DFT results

According to DFT (r2SCAN), Cd interstitial migration in NiSi in Pnma (axes b < a < c) has a net atomic charge of Cd from Bader analysis, lowest-energy state of 0.21 e, a local magnetic moment on Cd in the most stable configuration of 0 μB, a defect relaxation volume in the ground state of 25.3 Å^3, a nearest cadmium-silicon separation in the lowest-energy state of 2.49 Å and a nearest cadmium-nickel separation in the lowest-energy state of 2.51 Å. At the DFT (r2SCAN) level, an O atom (neighbours Ga at 1.85 Å (which has 4 O), Ga at 1.87 Å (4 O), Ga at 1.91 Å (5 O); 2.41 Å from the defect) at an O vacancy (charge +2; the missing O was bonded to 1 In and 3 Ga; nearest metals Ga at 2.1 Å, Ga at 2.2 Å, Ga at 2.3 Å, In at 2.5 Å and Ga at 3.1 Å) in amorphous In-Ga-Zn-O (In:Ga:Zn = 1:4:1) (remark: not checked against measurements; a learned potential made the glass; includes a lasting rearrangement of the glass; without the cell's charged background, about 0.2 eV higher per unit of positive charge; with the core hole its sign may differ) shows an O 1s binding energy shift in the initial-state approximation, relative to the O mean in the pristine film of 0.52 eV and an initial-state ΔBE(O 1s) vs. the same atom without the defect of 0.75 eV. According to r²SCAN+rVV10, the reaction O-AlMeCl* + N2H4 → O-AlCl(NHNH2)* + CH4 (co-reactant's ligand exchange; following O-H* + AlMe2Cl → O-AlMeCl* + CH4; the grafted Al is bonded to one O and one OH of the surface) on α-cristobalite SiO2(101) surface with 4.9 single silanol groups/nm² (1.63 nm² cell) has an ε_HOMO of the starting slab relative to the vacuum level of -7.32 eV, an energy of the slab's lowest unoccupied state relative to the vacuum level before reaction of -1.82 eV and a Δμ⊥ per cell (TS minus unreacted surface, positive toward vacuum) of 0.65 e Å. At the TASK level, a single oxygen vacancy with an added NH unit near the amorphous HfO2/amorphous In2O3 heterointerface (0.0 Å into the amorphous HfO2 from interface 1) (remark: one site in one model; the glass itself may hold the carrier; the passivant doesn't stay bonded at the defect; the defect moves or rebonds away from this site; its depth differs with its charge; the same calculation in HSE06 missed its lab check) shows a defect level (+5/0) above EV of a-In2O3 of 0.81 eV. According to rev-vdW-DF2, the elementary step CH3OH* → CH3* + OH* on Ru(0001) at an Cl precoverage of 5.9 nm⁻² (1.02 nm² cell) (remark: this method missed its lab check on clean surfaces' barriers) has an energy barrier for the surface reaction from the adsorbed initial state of 2.03 eV, a transition-state energy relative to the separately adsorbed products of 2.05 eV, a transition-state energy referenced to the vapor-phase reactant of 1.14 eV and a transition-state destabilization relative to the clean surface, both energies referenced to the gas (positive = less stable) of 0.21 eV. At the DFT (r2SCAN) level, a Zn atom (neighbours O at 2.01, 2.01 and 2.02 Å; H at 1.75 Å; nearest metal Ga at 2.86 Å; 1.75 Å from the defect) at an O vacancy holding two H (charge 0; as two H on metals; the missing O was bonded to 1 Ga and 3 Zn; nearest metals Ga at 1.6 Å, Zn at 2.1 Å, Zn at 2.2 Å, Zn at 2.7 Å and Zn at 3.4 Å) in amorphous In-Ga-Zn-O (In:Ga:Zn = 1:3:6) (remark: such values missed their lab check; a learned potential made the glass) shows an electric quadrupole interaction constant C_Q(⁶⁷Zn) of 44.8 MHz and an EFG tensor asymmetry of 0.13. At the r²SCAN on HSE06 geometries level, the complex formed by Mn at the Ga position and F at an interstitial site (Mn_Ga–F_i) in wurtzite GaN (charge +1, spin 1, about Cs symmetry, nucleus: Ga with 4 N at 1.93 to 2.02 Å, 3.23 Å from the atom with the most spin) (remark: may be spin-contaminated) shows a CQ(⁶⁹Ga) of 20.2 MHz and a N↑ − N↓ in the atom's Voronoi cell of 0.009 electrons. At the DFT (r2SCAN) level, the In vacancy at the P core of the 90° Shockley partial in InP in F-43m (Burgers vector 1/6⟨112⟩, line along ⟨110⟩, glide plane (111), core structure: glide set, with the double-period reconstruction, one defect per 16.7 Å of line) (remark: not checked against measurements; a neighbour fills the vacancy at the core or in the bulk) shows a charge transition level ε(+3/+1) in the bulk, relative to the VBM of 0.07 eV and a charge transition level ε(+1/-3) in the bulk, relative to the VBM of 0.80 eV. According to LAK on r²SCAN geometries, hexagonal AlN (P63mc) with Bi substituting for 2.78% of the N atoms (1.3×10²¹ cm⁻³) (periodic array of neutral dopants, at the undoped r2SCAN lattice, no spin-orbit coupling) (remark: not checked against measurements) has a computed average energy of the dopant-induced band in the gap above Ev of 2.07 eV, a computed offset from the valence band maximum to the bottom of the in-gap dopant band of 1.83 eV, a computed in-gap impurity band maximum above the valence band edge of 2.46 eV, an electron filling of the in-gap dopant band of 100 %, a projection of the in-gap impurity band onto the Bi atom of 45 % and an in-gap IB weight on the NN atoms of Bi of 14 %. According to r²SCAN+rVV10, acetylacetone (enol) adsorbed on hydroxylated MgO(111), with 13.1 bridging OH per nm² (coverage 1.09 per nm², intact) (remark: at best metastable, as a reacted form is lower in r2SCAN+rVV10) has an energy cost of deforming the surface to its adsorbed geometry of 0.11 eV, a ΔE_def of the adsorbate of 0.02 eV, an interaction energy between the deformed adsorbate and the deformed surface of -0.73 eV and a dispersion component of the adsorption energy from the nonlocal correlation functional of -0.37 eV. At the HSE06-D3(BJ) on r²SCAN+rVV10 geometries level, ZnBr2 (CdI2 type) on SnS2 as a parallel bilayer in the laterally shifted AbC BcA stacking (sites lettered from the bottom, anions in capitals, strained to a common lattice) (remark: not checked against measurements) shows a change in electrostatic potential from the bottom vacuum to the top vacuum of 65.9 mV. According to DFT (r2SCAN), an O atom (bonded to 4 In; 3.78 Å from the defect) at interstitial H (charge -1; as a hydroxyl; nearest metals In at 2.5 Å, Ga at 2.7 Å, In at 2.8 Å, In at 2.8 Å and Ga at 2.9 Å) in amorphous indium gallium oxide with an atomic In:Ga ratio of 2:1 (remark: not checked against measurements; a learned potential made the glass; it may ionize in a larger cell; metals trap two of the electrons, and in HSE06 such forms are almost never as stable as charge +1; includes a lasting rearrangement of the glass; without the cell's charged background, about 0.2 eV higher per unit of positive charge; with the core hole its sign may differ) has an O 1s binding energy shift in the initial-state approximation, relative to the O mean in the pristine film of -0.06 eV and an initial-state ΔBE(O 1s) vs. the same atom without the defect of 0.00 eV. At the r²SCAN+rVV10 on rescaled rev-vdW-DF2 geometries level, B/Mo(100) (1.3 B atoms/nm², most stable site) (remark: the same calculation in rev-vdW-DF2 missed its lab check on pure metals) shows an adsorption energy of B relative to gas-phase BH3 − 3/2 H2 (negative = exothermic) of -2.31 eV. At the DFT (r2SCAN) level, an In atom (with a share of the trapped electrons; neighbours O at 2.12, 2.13, 2.19 and 2.38 Å; nearest metal In at 2.77 Å; 4.03 Å from the defect) at interstitial H (charge -1; as a hydroxyl; nearest metals In at 2.7 Å, In at 2.8 Å, In at 2.9 Å, In at 3.2 Å and In at 3.7 Å) in amorphous In2O3 (remark: such values missed their lab check, which had only other elements; a learned potential made the glass; metals trap two of the electrons, and in HSE06 such forms are almost never as stable as charge +1) shows a C_Q (e²qQ/h) of ¹¹⁵In of -303 MHz and an EFG tensor asymmetry of 0.20. At the r²SCAN-D4//ωB97X-D3(BJ) level, the reactant complex of the gas-phase abstraction Cu(P(CH3)3)(acac) + O → Cu(CH3C(O)CHC(CH2)O)(P(CH3)3) + OH (triplet; acac: acetylacetonate) (remark: not checked against measurements) shows a H_rel (298 K, separated reactants as zero) of -200.7 kJ mol⁻¹. At the hybrid DFT (HSE06) level, Fe at the Ti position (FeTi) in anatase TiO2 (net spin 3 μB at charge +1 and 4 μB at charge 0) (remark: the same atoms are lower as another defect; such energies were too low in their lab check) shows a vertical PL energy, conduction band electron captured by the defect at q = +1 of 1.67 eV. At the RPBE on rescaled r²SCAN geometries level, Ar trapped at a vacancy of Mo in Mo3Si in Pm-3n (Ar next to 10 Mo and 4 Si, including the vacancy's formation, Ar taken from Ar gas, removed Mo referred to the pure element) (remark: not checked against measurements) shows a heat of solution without zero-point correction of 9.02 eV and a solution energy E_sol with r²SCAN ZPE of 9.06 eV. At the DFT (r2SCAN) level, a free-standing 0.67 nm thick (100) film of NbP in I41md (4 atomic layers, with 2.6 F atoms/nm² adsorbed in an ordered layer on the top face, 300 K, current along [010], by projection on atomic spheres) shows a relative contribution of adsorbed fluorine to the ballistic conductance of 0.7 %, a G_layer/G_total (ballistic, layer 1 from the top, Nb/P) of 25.1 %, a G_layer/G_total (ballistic, layer 2 from the top, Nb/P) of 18.1 %, a G_layer/G_total (ballistic, layer 3 from the top, Nb/P) of 21.5 % and a G_layer/G_total (ballistic, layer 4 from the top, Nb/P) of 34.6 %. According to r²SCAN+rVV10, AlN:Zr with compensating cation vacancies, layered hexagonal with the layers fixed flat, cation-site fractions 6.25% Zr and 2.08% vacant (clamped to the wurtzite phase's (0001) plane at +1% biaxial strain, one quasi-random Al44Zr3N48 cell) has an average effective coordination number of Al of 3.8, a mean bond length at Al sites of 1.861 Å, an average effective coordination number of Zr of 4.4, a mean bond length at Zr sites of 2.040 Å, an average effective coordination number of N of 3.7 and a mean bond length at N sites of 1.869 Å. According to DFT (PBEsol), the band of the bend of OH bonded to two Zn (one mode per cell) at the reacting site before the step O-H* + WF6 → O-WF5* + HF on a-InGaZnO4 (6.9 OH/nm²) (1.2 nm² cell) (remark: not checked against measurements; one small patch, and a learned potential made the glass; rough, from few k-points) has an infrared intensity per cell, sum of the two in-plane polarizations of 140 km/mol. At the LC-ωPBE-D3(BJ)/SMD//B3LYP-D4 level, the titanium silicate model compound SiF3-OTi(OH)3 undergoing Si–O cleavage by HF2⁻ in aqueous medium (3 further explicit waters, etchant at 1 mol/L, associative path) (remark: this method missed its lab check; includes the metal's uptake of water; the metal may hold too few waters; forms with a further bridge, which can be much lower, were left out) shows a free energy of the pre-reaction complex with respect to the isolated reactants at 25 °C of 3.0 kJ mol⁻¹, a ΔG at 25 °C from the separated reactants to the first transition state (Si–F bond formation with hydrogen transfer) of 22.4 kJ mol⁻¹, a free-energy difference at 25 °C (first intermediate, an adduct, minus separated reactants) of -21.1 kJ mol⁻¹, a G_rel(TS2) at 25 °C (Si–F bond making, isolated reactants = 0) of 9.2 kJ mol⁻¹, a Gibbs free energy of the second intermediate (adduct) relative to the separated reactants at 25 °C of -47.1 kJ mol⁻¹ and a G(TS3, 3 H transfers) − ΣG(isolated reactants) at 25 °C of 9.8 kJ mol⁻¹. At the DFT (PBEsol) level, La,Sc-codoped polar orthorhombic (Pca2_1) ZrO2 with La on 6.25% and Sc on 6.25% of the cation sites and compensating vacancies on 3.12% of the O sites (stress-free, one quasi-random Zr28La2Sc2O62 cell) (remark: not checked against measurements; a more distorted form of the stress-free polar phase is lower) shows an a-axis length of 5.270 Å, a lattice parameter b of 5.076 Å and a c-axis lattice parameter of 5.127 Å. According to r²SCAN+rVV10 on rev-vdW-DF2 geometries, an ordered monolayer of the phosphonic acid C4H11O3P (R-PO(OH)2 → RPO3H* + ½ H2, R = butyl) on unmodified niobium (110) (remark: this kind of calculation missed its lab check) has a most stable coverage by energy per molecule (among 3.72, 4.34 and 5.21) of 4.34 molecules/nm². At the r²SCAN+rVV10 level, the etch step (*Ge)GeHCl2 + HF(g) + H2O(g) → *GeH + GeHCl2F(g) + H2O(g) (HF breaking the last Ge-Ge back bond, with H2O as the proton's relay) on Ge(111) with a single hydrogen atom chemisorbed on each first-layer germanium atom (1.25 nm² cell) shows a length of the new germanium–hydrogen bond in the reaction product of 1.54 Å. At the hybrid DFT (HSE06) level, Mg at the Ge position (MgGe) in α-quartz GeO2 (net spin 1 μB at charge -1 and 0 μB at charge -2) (remark: such energies were too low in their lab check) shows a vertical PL energy, conduction band electron captured by the defect at q = -1 of 1.55 eV, a vertical defect-to-conduction-band transition energy, initial charge -2 of 3.61 eV, a vertical emission energy for radiative capture of a hole by the defect in charge state -2 of 1.98 eV and a vertical excitation energy from the VBM to the defect level, initial charge state -1 of 4.04 eV. At the HSE06 on r²SCAN geometries level, Cu on Si's site at the C core of the basal 90° Shockley partial in SiC in P63mc (4H polytype, Burgers vector 1/3⟨1-100⟩, line along ⟨11-20⟩, glide plane (0001), core structure: glide set, with the single-period reconstruction, one defect per 12.3 Å of line) (remark: not checked against measurements) shows a stable q (core site, EF − EV = Eg/2) of 0.00 e, an equilibrium charge state q in the bulk for EF = E_VBM + Eg/2 of -1 e, an ε(+1/0) − E_VBM,bulk at the core of 0.80 eV, an ε(0/-1) − E_VBM,bulk at the core of 1.64 eV, an ε(-1/-2) − E_VBM,bulk at the core of 2.07 eV and a charge transition level ε(+1/0) in the bulk, relative to the VBM of 0.05 eV. At the DFT (r2SCAN) level, Rh diffusing by the vacancy mechanism in RuAl in Pm-3m (on Ru's site, paired with a vacancy of Ru) (remark: not checked against measurements; activation energies built on it missed their lab check) shows an activation energy for migration in three dimensions of 2.18 eV and a highest transition-state energy among the impurity hops, referenced to the ground-state impurity–vacancy complex of 2.12 eV. According to r²SCAN on HSE06 geometries, the complex formed by Sn at the Hf position and Sn at the Hf position (SnHf–SnHf) in m-HfO2 (charge -1, spin 1/2, about C1 symmetry, nucleus: Hf with 7 O at 2.06 to 2.24 Å, 4.0 Å from the atom with the most spin) (remark: this charge is never the stable one) has a N↑ − N↓ in the atom's Voronoi cell of 0.009 electrons. At the rev-vdW-DF2 level, SiHCl3 adsorbed on the Si-terminated NbSi2(10-12) surface precovered with 13.7 Si atoms/nm² (1.53 nm² cell) (remark: the layer has a lower arrangement that the search missed) shows a largest Cl-Si bond length inside the adsorbate of 2.05 Å and a Si–H bond length in the adsorbate of 1.48 Å. At the DFT (r2SCAN) level, Ti on Al's site in Ta2AlC in P63/mmc (remark: not checked against measurements) shows a solution energy of Ti relative to bulk Ti and bulk Al of 0.46 eV. At the r²SCAN+rVV10 with HSE06 band edges level, Pd on Sb's site in orthorhombic Sb2Se3 in Pnma (on the 4c site with 5 Se neighbours at a mean 2.84 Å, with the pure elements as reservoirs) (remark: not checked against measurements) shows a defect formation energy at mid-gap of 0.83 eV and a q minimizing the formation energy E_f(q) at EF = Eg/2 above the VBM of -1 e. At the r²SCAN+rVV10 level, the reaction SiH2Cl2(g) → SiH2Cl* + Cl* (dissociative adsorption) at two top atoms that face each other across a trough (bare Si and bare Si) on Si(110) surface with all other surface sites capped by H (1.25 nm² cell) shows a ΔZPE‡ (transition state minus adsorbed state) of -0.01 eV, a ZPE(TS) − ZPE(separated reactants) of 0.00 eV, a zero-point vibrational energy (ZPVE) correction to the adsorption energy of the reactant before it reacts of 0.01 eV and a zero-point energy correction to the reaction energy from the separated reactants to the product of 0.04 eV.